Simulation summary

Cs2LiMnS4 (Fddd) was studied in r2SCAN+rVV10, where its nearest-neighbour Mn–S distance equals 2.11 Å, its nearest-neighbour Li–S distance equals 2.37 Å and its nearest-neighbour Cs–S distance equals 3.47 Å.
Within DFT (r2SCAN), hexagonal NiPt₅ (P-62m, no. 189) is found to have a nearest-neighbour Ni–Pt distance of 2.72 Å and a Pt–Pt nearest-neighbor distance of 2.72 Å.
Nb2MnRu (P4/mmm) was studied in DFT (r2SCAN), where its nearest-neighbour Nb–Mn distance equals 2.64 Å and its nearest-neighbour Nb–Ru distance equals 2.74 Å.
Lu2Ni3Si5 (Ibam) was studied in DFT (r2SCAN), where its nearest-neighbour Ni–Si distance equals 2.23 Å and its nearest-neighbour Lu–Si distance equals 2.80 Å.
Within DFT (r2SCAN), tetragonal LaPdGeN (P4/nmm, no. 129) is found to have a nearest-neighbour Ge–N distance of 1.89 Å, a nearest-neighbour La–N distance of 2.37 Å and a nearest-neighbour Pd–Ge distance of 2.48 Å.
Within DFT (r2SCAN), monoclinic Mn₄Pd₅Au (C2/m, no. 12) is found to have a nearest-neighbour Mn–Pd distance of 2.66 Å and a nearest-neighbour Pd–Au distance of 2.74 Å.
HfAgAu (I4mm) was studied in DFT (r2SCAN), where its nearest-neighbour Ag–Au distance equals 2.88 Å and its nearest-neighbour Hf–Ag distance equals 2.89 Å.
hexagonal Y₂PtAl₃ (P6₃/mmc, no. 194) was studied in DFT (r2SCAN), where its nearest-neighbour Pt–Al distance equals 2.70 Å and its nearest-neighbour Y–Al distance equals 3.17 Å.
Within DFT (r2SCAN), rhombohedral Ti₂Mn₃Fe (R-3m, no. 166) is found to have a nearest-neighbour Mn–Fe distance of 2.39 Å and a nearest-neighbour Ti–Mn distance of 2.80 Å.
Within r2SCAN+U, tetragonal Fr₂RaU₂O₇ (I4/mmm, no. 139) is found to have a nearest-neighbour U–O distance of 1.97 Å, a nearest-neighbour Ra–O distance of 3.01 Å and a nearest-neighbour Fr–O distance of 3.18 Å.
Within r2SCAN+rVV10, Tl2NbBr2Cl4 (C2/m) is found to have a nearest-neighbour Nb–Cl distance of 2.37 Å, a nearest-neighbour Nb–Br distance of 2.60 Å and a nearest-neighbour Tl–Br distance of 3.39 Å.
C7H6Cl3NO (P212121) was studied in r2SCAN+rVV10, where its nearest-neighbour C–H distance equals 1.08 Å, its nearest-neighbour C–O distance equals 1.22 Å, its nearest-neighbour C–N distance equals 1.34 Å, its C–C nearest-neighbor distance equals 1.39 Å and its nearest-neighbour C–Cl distance equals 1.76 Å.
monoclinic La₈Co₂C (C2/m, no. 12) was studied in DFT (r2SCAN), where its nearest-neighbour La–Co distance equals 2.59 Å and its nearest-neighbour La–C distance equals 2.60 Å.
orthorhombic Eu₃RuO₇ (Cmcm, no. 63) was studied in DFT (r2SCAN), where its nearest-neighbour Ru–O distance equals 1.95 Å and its nearest-neighbour Eu–O distance equals 2.23 Å.
C30H35N3O4 (P1) was studied in r2SCAN+rVV10, where its nearest-neighbour H–O distance equals 0.99 Å, its nearest-neighbour H–N distance equals 1.05 Å, its nearest-neighbour C–H distance equals 1.07 Å, its nearest-neighbour C–N distance equals 1.32 Å, its C–C nearest-neighbor distance equals 1.34 Å and its nearest-neighbour C–O distance equals 1.36 Å.
orthorhombic La₃Ru₂Ge₇ (Cmmm, no. 65) was studied in DFT (r2SCAN), where its nearest-neighbour Ru–Ge distance equals 2.44 Å and its nearest-neighbour La–Ge distance equals 3.13 Å.
Fr2LiGdBr6 (Fm-3m) was studied in r2SCAN+rVV10, where its nearest-neighbour Li–Br distance equals 2.73 Å, its nearest-neighbour Gd–Br distance equals 2.80 Å and its nearest-neighbour Fr–Br distance equals 3.91 Å.
Within DFT (r2SCAN), orthorhombic Ta₂VSn (Ama2, no. 40) is found to have a nearest-neighbour Ta–V distance of 2.59 Å, a Ta–Ta nearest-neighbor distance of 2.62 Å and a nearest-neighbour V–Sn distance of 2.87 Å.
Within DFT (r2SCAN), GeSi (P-3m1) is found to have a Si–Si nearest-neighbor distance of 2.38 Å and a nearest-neighbour Ge–Si distance of 2.41 Å.
CuAl2Br8 (C2/m) was studied in r2SCAN+rVV10, where its nearest-neighbour Al–Br distance equals 2.26 Å and its nearest-neighbour Cu–Br distance equals 2.46 Å.
monoclinic La₆Ga₂C (P2₁/c, no. 14) was studied in DFT (r2SCAN), where its nearest-neighbour La–C distance equals 2.59 Å and its nearest-neighbour La–Ga distance equals 3.11 Å.
Within r2SCAN+rVV10, trigonal CsTlTiI₆ (P312, no. 149) is found to have a nearest-neighbour Ti–I distance of 2.76 Å, a nearest-neighbour Tl–I distance of 3.39 Å and a nearest-neighbour Cs–I distance of 3.72 Å.
Within r2SCAN+rVV10, rhombohedral RbNa₂ScI₆ (R3, no. 146) is found to have a nearest-neighbour Sc–I distance of 2.90 Å, a nearest-neighbour Na–I distance of 3.11 Å and a nearest-neighbour Rb–I distance of 3.49 Å.
Cu2UBr6 (C2/c) was studied in r2SCAN+rVV10, where its nearest-neighbour Cu–Br distance equals 2.34 Å and its nearest-neighbour U–Br distance equals 2.79 Å.
tetragonal YTaCo (P4/nmm, no. 129) was studied in DFT (r2SCAN), where its nearest-neighbour Ta–Co distance equals 2.46 Å and its nearest-neighbour Y–Co distance equals 2.78 Å.
Within DFT (r2SCAN), Au6GaAl3 (P21/m) is found to have a nearest-neighbour Au–Al distance of 2.52 Å and a nearest-neighbour Au–Ga distance of 2.57 Å.
Within DFT (r2SCAN), YAu8Zn2 (C2/m) is found to have a nearest-neighbour Au–Zn distance of 2.68 Å and a nearest-neighbour Y–Au distance of 2.92 Å.
orthorhombic Ba₂SrPbS₄ (Imma, no. 74) was studied in r2SCAN+rVV10, where its nearest-neighbour Sr–S distance equals 3.03 Å, its nearest-neighbour Pb–S distance equals 3.04 Å and its nearest-neighbour Ba–S distance equals 3.14 Å.
Within r2SCAN+U, tetragonal TiNbF₆ (I4/mmm, no. 139) is found to have a nearest-neighbour Ti–F distance of 1.93 Å and a nearest-neighbour Nb–F distance of 2.03 Å.
Within DFT (r2SCAN), tetragonal YSc₉Zr₂ (P4/mmm, no. 123) is found to have a nearest-neighbour Sc–Zr distance of 3.19 Å, a Sc–Sc nearest-neighbor distance of 3.20 Å and a nearest-neighbour Y–Sc distance of 3.34 Å.
monoclinic Sr₃CaNi (P2₁/m, no. 11) was studied in DFT (r2SCAN), where its Ni–Ni nearest-neighbor distance equals 2.27 Å, its nearest-neighbour Sr–Ni distance equals 2.89 Å and its nearest-neighbour Sr–Ca distance equals 3.86 Å.
CeCo3B2 (P6/mmm) was studied in DFT (r2SCAN), where its nearest-neighbour Co–B distance equals 2.07 Å and its Ce–Ce nearest-neighbor distance equals 2.90 Å.